DFT results

Calculations on Y4Zn2In5 (space group P2/m, #10) with r²SCAN yield a C11 of 106 GPa, a C12 of 42.6 GPa, a C13 of 48.5 GPa, a C22 of 65.2 GPa, a C23 of 63.8 GPa and a C33 of 97.1 GPa.
With r²SCAN+rVV10, we obtain for rock salt GdAs a number of electrons in occupied 5d states per Gd atom of 2.0, a number of electrons in occupied 4f states per Gd atom of 7.1, an EF-referenced center of mass of the occupied Gd 4f partial DOS of -5.03 eV, a number of electrons in occupied 4s states per As atom of 1.5, an EF-referenced center of mass of the occupied As 4s partial DOS of -10.17 eV and a number of electrons in occupied 4p states per As atom of 3.9.
Calculations on Ra2Cu2O3 (space group C2/m, #12) with r²SCAN shifted to the HSE06 gap yield an index of refraction at 589 nm for light polarized perpendicular to the ab-plane of 2.01, a real part of the refractive index for E ∥ b at 589 nm of 2.02 and a refractive index na at 589 nm of 2.04.
Calculations on Ba2RuO3 (space group Immm) with r²SCAN yield a bulk-to-shear modulus ratio of 2.60, a longitudinal sound velocity of 4.70 km/s, a transverse sound velocity of 2.37 km/s, an average speed of sound of 2.66 km/s, a θD of 304 K and a theoretical minimum κL of 0.78 W/m-K.
With r²SCAN, we obtain for PrCuSn2 (space group Cmcm, #63) a mean Bader atomic volume of praseodymium of 23.4 Å3, a mean Bader atomic volume of copper of 16.7 Å3 and a mean Bader atomic volume of tin of 27.7 Å3.
With r²SCAN, we obtain for Nb6GaGe (space group Pm-3, #200) a C11 of 270 GPa, a C12 of 133 GPa and a C44 of 48.1 GPa.
Calculations on Mn5Co6Al (space group Cmmm, #65) with r²SCAN yield a C44 of 161 GPa, a C55 of 162 GPa and a C66 of 85.1 GPa.
With r²SCAN, we obtain for Nb4SnC2S (space group P-6m2, #187) a worst-axis resistivity scaling figure of merit ρ0 × λ of 30.6 ×10⁻¹⁶ Ω m².
With r²SCAN+rVV10, we obtain for C16H17AlBrNS (space group P-1) an energy above the ground-state hull of 245 meV atom⁻¹, a cohesive energy (E_coh) of 4.80 eV atom⁻¹ and a density of 1.57 g/cm³.
With r²SCAN+rVV10, we obtain for BaOsCl6 (space group R-3m) an abs(m_spin) on Os (SOC) of 1.02 μ_B.
With r²SCAN, we obtain for La2Sc2CSb2 (space group I4/mmm, #139) an unsigned quadrupole coupling constant (QCC) of Sc of 54.7 MHz, a maximum scandium nuclear quadrupole resonance (NQR) frequency of 11.7 MHz, a Vzz at the C nucleus of 0.68 ×10²¹ V/m², a carbon electric field gradient (EFG) asymmetry parameter of 0.00, a Vzz at the Sb nucleus of 2.90 ×10²¹ V/m² and an antimony electric field gradient (EFG) asymmetry parameter of 0.00.
Calculations on Ni3Si2 (space group Cmcm, #63) with r²SCAN yield a dNN(Ni–Si) of 2.24 angstrom.